Computed values

With r²SCAN, we obtain for a random alloy of W0.5Fe1.5B (space group I4/mcm) a mean sizes of spin moments in atomic spheres (Fe) of 2.40 μB, a mean sizes of spin moments in atomic spheres (W) of 0.05 μB and a mean sizes of spin moments in atomic spheres (B) of 0.09 μB.
With r²SCAN+U, we obtain for a configurationally random alloy of Sr3V1.5Mn0.5O7 (space group I4/mmm) a mean sizes of spin moments in atomic spheres (V) of 0.56 μB and a mean sizes of spin moments in atomic spheres (Mn) of 3.02 μB.
Calculations on a random alloy of LaV0.25Pd0.75O3 (space group P21/c) with r²SCAN+U (remark: The cell didn't keep the structure that is given, since it was strained by 6%, so its values are those of a distorted form) yield a mean sizes of spin moments in atomic spheres (Pd) of 0.14 μB and a mean sizes of spin moments in atomic spheres (V) of 0.52 μB.
Calculations on a configurationally random alloy of Cr0.75Zr0.25B2 (space group P6/mmm) with r²SCAN yield a mean sizes of spin moments in atomic spheres (Cr) of 2.07 μB.
Calculations on a configurationally random alloy of Ru0.25Ir0.75O2 (space group P42/mnm) with r²SCAN yield a mean sizes of spin moments in atomic spheres (Ir) of 0.08 μB and a mean sizes of spin moments in atomic spheres (Ru) of 0.46 μB.
With r²SCAN, we obtain for a configurationally random alloy of CoRhMnSn (space group Fm-3m) a mean sizes of spin moments in atomic spheres (Co) of 1.35 μB, a mean sizes of spin moments in atomic spheres (Rh) of 0.29 μB and a mean sizes of spin moments in atomic spheres (Mn) of 3.70 μB.
With r²SCAN, we obtain for a random alloy of Pd0.254Pt0.746 (space group Fm-3m) a mean sizes of spin moments in atomic spheres (Pt) of 0.29 μB and a mean sizes of spin moments in atomic spheres (Pd) of 0.25 μB.
Calculations on a configurationally random alloy of (Ba0.75Ca0.25)2CuO3 (space group Immm) with r²SCAN yield a mean sizes of spin moments in atomic spheres (Cu) of 0.42 μB.
With r²SCAN+U, we obtain for a configurationally random alloy of Ni0.75Zn0.25O (space group Fm-3m) a mean sizes of spin moments in atomic spheres (Ni) of 1.67 μB.
Calculations on a configurationally random alloy of GdAl0.5Sc0.5O3 (space group Pnma) with r²SCAN yield a mean sizes of spin moments in atomic spheres (Gd) of 6.85 μB.
Calculations on a configurationally random alloy of Fe0.5Ni0.5Si (space group P213) with r²SCAN yield a mean sizes of spin moments in atomic spheres (Fe) of 0.45 μB.
Calculations on a configurationally random alloy of V0.5Ir0.5O2 (space group P42/mnm) with r²SCAN+U yield a mean sizes of spin moments in atomic spheres (Ir) of 0.21 μB and a mean sizes of spin moments in atomic spheres (V) of 0.94 μB.
With r²SCAN, we obtain for a configurationally random alloy of Co21Ga1.5Hf0.5B6 (space group Fm-3m) a mean sizes of spin moments in atomic spheres (Co) of 1.37 μB, a mean sizes of spin moments in atomic spheres (Hf) of 0.16 μB and a mean sizes of spin moments in atomic spheres (B) of 0.09 μB.
Calculations on a random alloy of Sr4Ir0.75Rh0.25O6 (space group R-3c) with r²SCAN yield a mean sizes of spin moments in atomic spheres (Ir) of 0.57 μB, a mean sizes of spin moments in atomic spheres (Rh) of 0.08 μB and a mean sizes of spin moments in atomic spheres (O) of 0.06 μB.
Calculations on a configurationally random alloy of SrMo0.5Ge0.5O3 (space group P4/mmm) with r²SCAN+U yield a mean sizes of spin moments in atomic spheres (Mo) of 1.02 μB.
With r²SCAN+rVV10, we obtain for a configurationally random alloy of Al0.633Mn0.367Sb (space group F-43m) a mean sizes of spin moments in atomic spheres (Mn) of 4.09 μB and a mean sizes of spin moments in atomic spheres (Sb) of 0.10 μB.
Calculations on a configurationally random alloy of Zr0.625Ru0.375O2 (space group Pbcn) with r²SCAN yield a mean sizes of spin moments in atomic spheres (Ru) of 1.08 μB and a mean sizes of spin moments in atomic spheres (O) of 0.05 μB.
With r²SCAN, we obtain for a random alloy of LaCu0.125Al0.875O3 (space group R-3c) a mean sizes of spin moments in atomic spheres (Cu) of 0.98 μB.
With r²SCAN, we obtain for a configurationally random alloy of Ti1.167Nb3.833Te4 (space group I4/m) a mean sizes of spin moments in atomic spheres (Ti) of 0.24 μB.
Calculations on a configurationally random alloy of Sr2V0.375Sn0.625O4 (space group I4/mmm) with r²SCAN+U yield a mean sizes of spin moments in atomic spheres (V) of 0.79 μB.
Calculations on a configurationally random alloy of V3Ge0.5Al0.5 (space group Pm-3n) with r²SCAN yield a mean sizes of spin moments in atomic spheres (V) of 0.81 μB.
With r²SCAN+rVV10, we obtain for a configurationally random alloy of Mo0.625Cr0.375Te2 (space group P63/mmc) a mean sizes of spin moments in atomic spheres (Mo) of 0.22 μB and a mean sizes of spin moments in atomic spheres (Cr) of 2.61 μB.
With r²SCAN, we obtain for a configurationally random alloy of Nb0.75Mo0.25Pt (space group Pmma) a mean sizes of spin moments in atomic spheres (Nb) of 0.06 μB.
Calculations on a configurationally random alloy of Fe0.25Sn0.75Pt3 (space group Pm-3m) with r²SCAN yield a mean sizes of spin moments in atomic spheres (Fe) of 3.71 μB and a mean sizes of spin moments in atomic spheres (Pt) of 0.08 μB.